Computed values

Within r²SCAN, Be$_{3}$Cu$_{2}$Zr (Cmmm, No. 65) is found to have a ΔH$_{f}$ of -0.21 eV per atom. Within HSE, chalcopyrite CdGeP2 (I-42d) is found to have a ΔH$_{f}$ of -0.16 eV per atom. When it is measured, the formation enthalpy is -97.2 kJ/mol, or -0.252 eV/atom. BiCdRaP (P4/nmm, No. 129) was studied in r²SCAN+rVV10, where its ΔH$_{f}$ equals -0.67 eV per atom. Within r²SCAN+rVV10, K$_{4}$Li$_{3}$Be$_{3}$BF$_{16}$ (P$\bar{4}$3n, No. 218) is found to have a ΔH$_{f}$ of -3.31 eV per atom. Ni$_{6}$Co$_{6}$CeB$_{6}$ (R$\bar{3}$m, No. 166) was studied in r²SCAN, where its ΔH$_{f}$ equals -0.31 eV per atom. Ga$_{2}$Ir$_{3}$La (Cmmm, No. 65) was studied in r²SCAN, where its ΔH$_{f}$ equals -0.55 eV per atom. Within r²SCAN+rVV10, Sn$_{20}$Cu$_{3}$K$_{4}$ (R3, No. 146) is found to have a ΔH$_{f}$ of -0.06 eV per atom. PICl$_{6}$ (P$\bar{4}$2$_{1}$m, No. 113) was studied in r²SCAN+D4, where its ΔH$_{f}$ equals -0.69 eV per atom. Na4CuAgAs2 (Pmma) was studied in r²SCAN+rVV10, where its ΔH$_{f}$ equals -0.44 eV per atom. Within r²SCAN+rVV10, IrKS$_{2}$ (R$\bar{3}$m, No. 166) is found to have a ΔH$_{f}$ of -0.88 eV per atom. Ca(SCN)2 (P-421m) was studied in r²SCAN, where its ΔH$_{f}$ equals -0.43 eV per atom. RbIF$_{2}$ (Pnnm, No. 58) was studied in r²SCAN+rVV10, where its ΔH$_{f}$ equals -1.98 eV per atom. Within r²SCAN+rVV10, CdAgTlSe$_{2}$ (I$\bar{4}$m2, No. 119) is found to have a ΔH$_{f}$ of -0.43 eV per atom. Within r²SCAN+rVV10, Li$_{2}$Si$_{6}$O$_{13}$ (Cc, No. 9) is found to have a ΔH$_{f}$ of -2.94 eV per atom. marcasite-type RuTe2 (Pnnm) was studied in r²SCAN, where its ΔH$_{f}$ equals -0.40 eV per atom. As measured, RuTe2 (pyrite type, Pa-3) has a formation enthalpy of -0.618 eV/atom (298 K). Ge$_{2}$PoI$_{2}$ (R$\bar{3}$m, No. 166) was studied in HSE06+D3, where its ΔH$_{f}$ equals -0.13 eV per atom. Within r²SCAN+rVV10, PbF$_{2}$ (Fm$\bar{3}$m, No. 225) is found to have a ΔH$_{f}$ of -2.58 eV per atom. When it is measured, the formation enthalpy is -161.6 kcal/mol (β, 298 K). Within r²SCAN+rVV10, NH$_{4}$InBr$_{2}$ (P$\bar{4}$2m, No. 111) is found to have a ΔH$_{f}$ of -0.62 eV per atom. Within r²SCAN, GaK$_{3}$P$_{2}$ (Ibam, No. 72) is found to have a ΔH$_{f}$ of -0.54 eV per atom. Within r²SCAN+rVV10, IrSrH$_{7}$ (P2$_{1}$2$_{1}$2$_{1}$, No. 19) is found to have a ΔH$_{f}$ of -0.45 eV per atom. BiRhTh (F$\bar{4}$3m, No. 216) was studied in r²SCAN, where its ΔH$_{f}$ equals -0.97 eV per atom. Within r²SCAN+rVV10, TaCoTe$_{2}$ (P3m1, No. 156) is found to have a ΔH$_{f}$ of -0.39 eV per atom. PuPt4Ge12 (Im-3) was studied in GGA-PBEsol, where its ΔH$_{f}$ equals -0.34 eV per atom. Within HSE, Hg$_{3}$Te$_{2}$O$_{4}$F$_{4}$ (P$\bar{1}$, No. 2) is found to have a ΔH$_{f}$ of -1.22 eV per atom. Within r²SCAN+D4, CuHgSeCl (Pbam) is found to have a ΔH$_{f}$ of -0.47 eV per atom. Within r²SCAN+rVV10, MoLiS$_{2}$ (P$\bar{1}$, No. 2) is found to have a ΔH$_{f}$ of -1.15 eV per atom. RbLiPb2Te3 (R3m) was studied in r²SCAN, where its ΔH$_{f}$ equals -0.81 eV per atom. Within r²SCAN+rVV10, TlGeBr$_{2}$Cl (Cm, No. 8) is found to have a ΔH$_{f}$ of -0.82 eV per atom. Within r²SCAN, PbCsBrF$_{2}$ (P4mm, No. 99) is found to have a ΔH$_{f}$ of -2.28 eV per atom. BiHfMg (I4/mmm, No. 139) was studied in r²SCAN, where its ΔH$_{f}$ equals -0.30 eV per atom. Within r²SCAN, RhTe$_{2}$ (C2/m, No. 12) is found to have a ΔH$_{f}$ of -0.47 eV per atom. TaZrYO$_{6}$ (Cc, No. 9) was studied in r²SCAN, where its ΔH$_{f}$ equals -3.59 eV per atom.